Simulation summary

compound & symmetry & theory & crystal density [g/cm^3] & ΔE vs. competing phases [meV/atom] & E$_{coh}$ [eV/atom] & density of states at the Fermi level [per eV per atom] & observed \\
\hline
MnUO$_4$ & Imma & r2SCAN+rVV10 & 7.89 & 35 & 6.40 & 0.04 & density = 7.54 g/cm³ (X-ray density) \\